First-principles data

According to mBEEF, Bi substituting for Ti (site 2 of 5) in Ti5V3Al2N6 (P3m1) (20% Bi) has a density of states within about 0.4 eV of the Fermi energy of 0.416 states/eV per atom.
Measurements on Te (P3121) find a band gap of 0.34 eV (298 K). According to HSE06, tellurium (No. 152) has a calculated largest energy gap near the Fermi level of 0.953 eV and a calculated occupied-unoccupied gap of 0.953 eV.
According to HSE03, a sheet of InGaSSe (remark: doubtful) has an electron affinity (EA) of 4.36 eV.
At the LDA level, the (001) surface plane of Zr3CoGe2 (No. 62) (film thickness 10.4 Å) shows a density of states within about 0.2 eV of the Fermi energy of 0.861 states/eV per atom.
According to HISS, the (0001) surface plane of VPd3 (No. 194) (film thickness 6.6 Å) (remark: doubtful: the cells may be in different spin or electronic states, so their differences needn't come from the stated change) has a magnetic moment per atom of 0.67 μB/atom.
According to GGA-PBEsol, MgTa2Se4 (No. 58) has a cell volume per atom of 20.1 Å³/atom.
According to r2SCAN+rVV10, cadmium incorporated on the nickel sublattice in ilmenite nickel titanate (No. 148) (1/8 substitution) (remark: not the ground state; doubtful: it includes the strain energy of another functional's geometry) has an energy of substitution of 0.16 eV.
At the HSEsol level, bismuth incorporated on the niobium sublattice (site 1 of 2) in Nb2GeO6 (No. 9) (dopant: Bi, 12.5%) shows a calculated largest energy gap near the Fermi level of 1.556 eV and a calculated occupied-unoccupied gap of 1.556 eV.
According to r²SCAN, Cs2HgF4 (No. 139) has a cell volume per atom of 22.4 Å³/atom.
According to HISS, the (110) surface plane of WNi2 (No. 71) (film thickness 8.5 Å) has a calculated energy band gap of 0.00 eV.
At the r²SCAN level, tungsten incorporated on the mercury sublattice in Cu2HgSiSe4 (No. 31) (1/4 substitution) shows a calculated occupied-unoccupied gap of 0.000 eV.
At the PET-OMat-S (machine-learned potential) level, a neutral Co vacancy in Co2Pt5Ni5 (C2/m) (36-atom cell, from the pure elements) shows a formation energy of 1.41 eV.
At the GGA-PBEsol level, Ti4CrN5 (No. 139) (remark: not the ground state) shows a cell volume per atom of 9.1 Å³/atom.
In the lab, ZnSe (cubic, F-43m) shows an electron affinity of 4.09 eV. According to HSE06, the (11-20) surface of ZnSe (R3m) (4.0 Å film) has an electron affinity (EA) of 2.96 eV.
At the HSE06 level, HfMoN2 (No. 149) shows a density of states within about 0.4 eV of the Fermi energy of 0.250 states/eV per atom.
When Zn0.6Mg0.4O (alloy, wurtzite, P63mc) is measured, the optical gap is 4.35 eV (film, 298 K, approximate, excitonic absorption edge, barrier layers, optical transmittance). At the HSEsol level, Mg2Zn3O5 (Imm2) shows a calculated energy band gap of 3.22 eV.
At the r²SCAN level, TiMoCN (P-3m1) shows a density of states within about 0.4 eV of the Fermi energy of 0.497 states/eV per atom.
At the GGA-PBEsol level, Rh2ZnIn2 (No. 127) shows a density of states within about 0.2 eV of the Fermi energy of 0.413 states/eV per atom, a Hill shear modulus of 48.93 GPa, a Young's modulus (Voigt–Reuss–Hill average) of 131.9 GPa, an elastic constant C11 of 184.6 GPa, an elastic constant C12 of 136.1 GPa and an elastic constant C13 of 116.2 GPa.
According to vdW-DF3-opt2, AuCu (No. 141) has a density of states within about 0.2 eV of the Fermi energy of 0.286 states/eV per atom and a ⟨v_F⟩ of 11.33 10⁵ m/s.
According to HSE06, the (010) surface of SnSeTe (Pnma) (6.0 Å film) (remark: doubtful: this k-mesh is coarse for a metal) has an E_vac − E_VBM of 5.29 eV.
According to r²SCAN, germanium incorporated on the carbon sublattice (next to 3 Nb and 3 Ta) in VNb2TaC4 (No. 166) (1/16 substitution) has an energy of substitution of 4.21 eV.
At the SOGGA level, the (10-10) surface plane of Zr2Ge (No. 189) (film thickness 12.8 Å) shows a work function Φ of 3.62 eV.
According to HSE06, the (001) surface plane of perovskite barium hafnium sulfide (film thickness 3.5 Å) has an E_vac − E_VBM of 5.32 eV.
According to HSE06, Co2Ni3Pt5Cu6 (No. 1) has a density of states within about 0.4 eV of the Fermi energy of 0.322 states/eV per atom, a spin polarisation in the vicinity of the Fermi level of -13.64 % and a maximum spin magnetic moment on a single atom of 2.411 μB.